Simulation summary

Q: What does r²SCAN+U give for Ti<sub>3</sub>VO<sub>8</sub> [C222]?
A: The E<sub>form</sub> is -2.98 eV per atom.

Q: What does r²SCAN+D4 give for the (101) surface of VS2Cl2 [P-1]?
A: The surface energy σ is 0.18 J/m2.

Task: estimate the r²SCAN result for Ti<sub>4</sub>CO [R-3m].
Answer: atomic volume 12.8 A^3/atom

Task: estimate the r²SCAN result for PbLaO [P4/nmm].
Answer: incompressibility 62 GPa